Simulation summary

[Mn(NH3)3(H2O)3]³⁺ complex in water, octahedral environment, total spin 2 | ωB97M-V/SMD//B3LYP-D4 with 12 explicit outer waters | net intrinsic atomic orbital charge of the outer-sphere water molecules 0.57 e
dissociative electron attachment to gas-phase RuI2(CO)4 yielding RuI(CO)4⁻ + I | PBE0-D3(BJ)//ωB97X-D3(BJ) (remark: not checked against measurements) | thermochemical threshold at 0 K -0.65 eV
amorphous mixed oxide of indium, gallium and zinc in the atomic proportions 1:3:2, Ga atom (neighbours O at 1.78, 1.84, 1.84 and 1.95 Å; nearest metal Zn at 2.95 Å; 4.88 Å from the defect) at an O vacancy (charge +1; the missing O was bonded to 1 In and 2 Ga; nearest metals Ga at 1.8 Å, Ga at 1.9 Å, In at 2.7 Å, Zn at 3.4 Å and In at 3.5 Å) | r²SCAN (remark: a learned potential made the glass; this form is never the stable one in HSE06) | s contribution to the local spin moment in the PAW sphere 0.001 electrons | p spin population ρp inside the atom's PAW sphere 0.003 electrons | net spin of d character in the atom's projector augmented-wave sphere 0.002 electrons
bare Mo(110), reaction MoO2Cl2 → MoO2Cl* + Cl* at a full inhibitor layer of acetic acid (bound by AcOH → C2H3O* + O* + ½ H2; 3.9 per nm²), less one molecule per cell,, 1.54 nm² cell | r2SCAN+rVV10 (remark: not checked against measurements) | transition-state energy referenced to the reactants at infinite separation -2.52 eV | ETS − EIS, with the adsorbed state as initial state (IS) 0.14 eV | reaction energy before product desorption, relative to the separated reactants -3.21 eV
bare (111)-oriented iridium surface, N atom (bonded to 2 C and Zr, and to Ir of the surface; one of 3 alike) of intact adsorbed ZrCp(NMe2)3, at a coverage of 0.98/nm² | r2SCAN ΔSCF on r2SCAN+rVV10 geometries (remark: its lab check passed, but had no case like this; at best metastable, as a reacted form is lower) | EB(N 1s) (EF = 0, calibrated to one experimental line) 398.81 eV
CH2NH2(a) → CHNH2(a) + H(a) on the W(110) facet | harmonic transition-state theory on RPBE//rev-vdW-DF2 | lg(k_fwd/s⁻¹) at 200 °C 8.1 | lg(k_fwd/s⁻¹) at 300 °C 9.0 | lg(k_fwd/s⁻¹) at 400 °C 9.6 | log10 of the reverse rate constant in s⁻¹ at 300 °C, per site at unit coverages 4.6
ScB12 (Fm-3m, cubic) | optB88-vdW//rev-vdW-DF2 (remark: not checked against measurements) | ΔHf(298 K), harmonic approximation -0.239 eV per atom
diffusion of O along the (11-22)[1-100] symmetric tilt GB in hcp Ru | PBEsol (remark: the same calculation in r2SCAN missed its lab check) | segregation energy from the energetically most favorable site in bulk ruthenium (negative if exothermic) -0.70 eV
aqueous cleavage of the Si-O bond of Si(OH)3-OCH3 (a cluster model of deposited SiO2) by OH⁻, 3 additional explicit H₂O, etchant at 1 mol L⁻¹, associative reaction path | ωB97M-V/C-PCM//B3LYP-D4 (remark: this method missed its lab check) | activation free energy at 25 °C (largest rise from the reactants or any earlier minimum) 46.2 kJ mol⁻¹ | log10 k (Eyring, per bond, k in s⁻¹, 25 °C, 1 M etchant) 4.7
N vacancy in a stack of monoclinic HfO2(010) between TiN(001) electrodes with 7.5 more O per nm², in the interfacial atomic layer of the electrode at interface 1, 5 Ti nearest neighbours, areal density 9.4×10¹³ cm⁻² | r²SCAN (remark: one site in one model; the defect moves or rebonds away from this site; includes a wider rearrangement of the stack; not checked against measurements) | E_f at the electrode's EF (N2 molecule reference) -0.09 eV
Cu-for-Al substitution at the CSL interface of Al3Sc(111) and WC-type TaN(0001) (Ta-terminated), substitutional solute on the Al sublattice at 3.6 Å from the interfacial plane, 0.87 nm² per solute, 1:4 supercell matching, rotation 0°, in-plane strain in TaN of -1.6% and -1.6% | r²SCAN (remark: not checked against measurements; an idealized interface, with no sites tried inside the TaN) | energy of the segregated solute minus that of the solute on a substitutional site in bulk Al3Sc 0.29 eV
clean α-Al2O3(0001), C atom (in CH3; bonded to 3 H, and to Al of the surface) of reacted AlMe2(OiPr) (split into C4H10AlO (on Al and O) and CH3 (on Al)), at a coverage of 0.73/nm² | PBEsol ΔSCF on r2SCAN+rVV10 geometries (remark: not checked against measurements; other products may be lower) | C 1s XPS chemical shift vs. gas-phase DMAI (its C bonded to 3 H and Al) -0.69 eV